## AlLa3Te6 (Cmc21, #36)
r²SCAN+rVV10 shifted to the HSE06 gap results
static refractive index n(0): 2.82
clamped-ion dielectric permittivity ε(∞): 7.95
index of refraction at 589 nm: 3.38
zero-frequency electronic birefringence Δn(0): 0.083
double refraction for 589 nm light: 0.030
photon energy hν at the 1 per micron onset of direct absorption: 1.98 eV

## XeF4 (P21/c)
r²SCAN+rVV10 results
ΔE_hull: 0.0 meV per atom
atomisation energy per atom: 1.48 eV atom⁻¹
mass per unit volume: 4.40 g/cm3
SOC-corrected formation energy: -0.781 eV atom⁻¹
measured: density = 4.04 g/cm³ (solid, 298 K), formation enthalpy = -62.5 kcal/mol (solid, single crystal, 298 K)

## CrIn2TeO8 (Cmmm, #65)
HSE06 results
computed E_g^dir: 2.47 eV
computed E_gap with SO coupling: 2.46 eV

## Hg3Te2IBr (C2/m, #12)
r²SCAN+rVV10 shifted to the HSE06 gap results
computed onset–gap separation (E_onset − E_gap): 0.41 eV
photon energy hν at the 10 per micron onset of direct absorption: 2.87 eV
direct-transition absorption coefficient α(589 nm): 0.00 per μm
ideal solar cell efficiency for a 0.5 μm thick absorber with direct absorption only: 11.6 %

## AcRhSnO6 (P-31c), 119Sn Mössbauer spectrum
r2SCAN results
isomeric shift of Sn referred to CaSnO3 or SnO2: 0.29 mm/s
Sn quadrupole splitting: -0.35 mm/s
electric field gradient V_zz at Sn: 4.26 ×10²¹ V/m²
asymmetry parameter η of the Sn EFG tensor: 0.00

## AlGa2Ni5 (Cmmm, #65)
r2SCAN results
⟨V_Bader⟩(Ni): 12.6 Å^3
⟨V_Bader⟩(Ga): 11.6 Å^3
⟨V_Bader⟩(Al): 5.4 Å^3

## In2MgCa3 (P4/mmm, #123)
r2SCAN results
reflectivity for light of wavelength 450 nm: 58 %
reflectivity for light of wavelength 550 nm: 61 %
reflectivity for light of wavelength 633 nm: 59 %
reflectivity for light of wavelength 650 nm: 60 %

## Al3AgY3 (C2/m, #12)
r2SCAN results
elastic constant C11: 127 GPa
elastic constant C12: 49.5 GPa
elastic constant C13: 45.0 GPa
elastic constant C22: 114 GPa
elastic constant C23: 49.7 GPa
elastic constant C33: 112 GPa